Calculated properties

- coincidence interface of Mo(110) with N-terminated wurtzite AlN(000-1), surface cell ratio 6:5, misorientation 19.5°, ε1 = 1.4% and ε2 = -0.6% in AlN: r²SCAN (remark: not checked against measurements; an idealized interface) work of cleaving inside the Mo, leaving its interfacial layer attached 5.54 J/m²